{"compound": "HgBa6Te3I2", "space_group": "C2/m", "method": "r2SCAN+rVV10", "Fermi-level density of states g(E_F) in the presence of SOC [per eV per atom]": 0.40}
{"compound": "Li3Bi2PuS6", "space_group": "C2/m", "method": "r2SCAN shifted to the HSE06 gap", "calculated absorption edge offset above E_g [eV]": 0.97, "photon energy at which the direct absorption coefficient reaches 10 μm⁻¹ [eV]": 4.12, "coefficient of direct absorption for 589 nm light [per μm]": 0.00, "ideal PCE at 0.5 μm absorber thickness (direct transitions only) [%]": 2.8}
{"compound": "Ba2Cu2CoO2S2", "space_group": "I4/mmm", "method": "r2SCAN", "mean Bader charge on barium atoms [e]": 1.46, "mean Bader charge on copper atoms [e]": 0.45, "mean Bader charge on cobalt atoms [e]": 1.16, "mean Bader charge on oxygen atoms [e]": -1.34, "mean Bader charge on sulfur atoms [e]": -1.15}
{"compound": "Ag2KCl3", "space_group": "Cmcm", "method": "r2SCAN+rVV10", "mean Bader atomic volume of potassium [Å^3]": 21.4, "mean Bader atomic volume of silver [Å^3]": 22.9, "mean Bader atomic volume of chlorine [Å^3]": 30.7}
{"compound": "AlMgY", "space_group": "Imma", "method": "r2SCAN", "real part of the dielectric function at 633 nm": -3.3, "ε″(633 nm)": 21}
{"compound": "IrGaCa2O6", "space_group": "C2/m", "method": "r2SCAN", "ΔE_hull [meV/atom]": 51, "cohesion energy [eV/atom]": 5.26, "theoretical density [g/cm^3]": 6.46, "formation energy per atom including spin-orbit coupling [eV/atom]": -2.156}
{"compound": "Pb2NiZr6", "space_group": "P-62m", "method": "r2SCAN", "ε″ (interband, 3 eV)": 14, "ε″ (interband, 5 eV)": 10}
{"compound": "SmNiGa", "space_group": "Pnma", "method": "r2SCAN", "n(Sm 5d) per atom summed over filled states": 2.3, "barycentre of the filled part of the Sm 5d band referenced to the Fermi energy [eV]": -2.36, "n(Ni 3d) per atom summed over filled states": 8.8, "barycentre of the filled part of the Ni 3d band referenced to the Fermi energy [eV]": -1.84, "n(Ga 4s) per atom summed over filled states": 1.2, "barycentre of the filled part of the Ga 4s band referenced to the Fermi energy [eV]": -6.61}
{"compound": "AgPd3Sc4", "space_group": "P4/mmm", "method": "r2SCAN", "intensity reflection coefficient at 450 nm [%]": 22, "intensity reflection coefficient at 550 nm [%]": 39, "intensity reflection coefficient at 633 nm [%]": 58, "intensity reflection coefficient at 650 nm [%]": 60}
{"compound": "AlGaZnTe3Se", "space_group": "P1", "method": "r2SCAN", "r2SCAN-calculated gap in the absence of spin-orbit effects [eV]": 1.71}
{"compound": "NbKOCl4", "space_group": "C2", "method": "r2SCAN+rVV10", "V/N [Å3/atom]": 23.6}
{"compound": "Ni2MgF6", "space_group": "P-31m", "method": "r2SCAN+U", "EFG V_zz (Mg) [×10²¹ V/m²]": 0.11, "η of the EFG at Mg": 0.00, "Mg quadrupolar coupling magnitude [MHz]": 0.527, "frequency of the uppermost Mg NQR line [MHz]": 0.158, "EFG V_zz (Ni) [×10²¹ V/m²]": 0.177, "η of the EFG at Ni": 0.00}
{"compound": "molybdenum diselenide", "space_group": "P-6m2", "method": "r2SCAN with spin–orbit coupling", "band gap E_g including spin-orbit coupling (r2SCAN) [eV]": 1.08, "experiment": "MoSe2 (2H, P63/mmc): band gap 1.1 eV (bulk, indirect)"}
{"compound": "PbB2S4", "space_group": "Cccm", "method": "HSE06", "calculated VBM–CBM gap [eV]": 2.81}
{"compound": "Na2Fe2OSe2", "space_group": "I4/mmm", "method": "r2SCAN", "mean Fe spin magnetic moment including the spin polarization it induces [μB]": 4}
{"compound": "SnCuCsF6", "space_group": "P312", "method": "r2SCAN with spin–orbit coupling", "valence-band spin splitting [meV]": 3, "spin splitting of the conduction band [meV]": 0.00}
{"compound": "Rh4La4O11", "space_group": "Pm", "method": "r2SCAN with spin–orbit coupling", "valence-band spin splitting [meV]": 23, "linear-in-k valence-band spin-splitting parameter [eV Å]": 1.4, "spin splitting of the conduction band [meV]": 9}
{"compound": "Sr2Rh4SnGe3", "space_group": "P-4m2", "method": "r2SCAN", "CIE 1976 lightness": 78, "CIE 1976 a* coordinate": 1, "color parameter b*": 7, "C* value in CIELAB color space": 7}
{"compound": "Th2MgRuTl", "space_group": "P21/m", "method": "r2SCAN", "formation enthalpy [eV/atom]": -0.36}
{"compound": "Tl2RbClF2", "space_group": "P21/m", "method": "r2SCAN+rVV10 shifted to the HSE06 gap", "photon energy at which the direct absorption coefficient reaches 1 μm⁻¹ [eV]": 4.17, "calculated absorption edge offset above E_g [eV]": 0.39, "photon energy at which the direct absorption coefficient reaches 10 μm⁻¹ [eV]": 4.22, "coefficient of direct absorption for 589 nm light [per μm]": 0.00, "ideal PCE at 0.5 μm absorber thickness (direct transitions only) [%]": 0.0}
{"compound": "NdVO3", "space_group": "P-1", "method": "r2SCAN+U", "effective hole mass along a direction tilted 20° from the c axis [m_e]": 5.2, "hole mass 21° off [110] [m_e]": 5.6, "[1−10] hole mass [m_e]": 33}
{"compound": "ordered Hf0.5Ti2.5Fe2", "space_group": "P4/mmm", "method": "r2SCAN", "magnetic moment per atom [μB per atom]": 0.00}
{"compound": "LaAsSe", "space_group": "Pnma", "method": "r2SCAN+rVV10", "mean Bader atomic volume of lanthanum [Å^3]": 20.9, "mean Bader atomic volume of arsenic [Å^3]": 25.6, "mean Bader atomic volume of selenium [Å^3]": 29.9}
{"compound": "Nb5Mo", "space_group": "Cmmm", "method": "r2SCAN", "intensity reflection coefficient at 450 nm [%]": 59, "intensity reflection coefficient at 550 nm [%]": 57, "intensity reflection coefficient at 633 nm [%]": 58, "intensity reflection coefficient at 650 nm [%]": 58}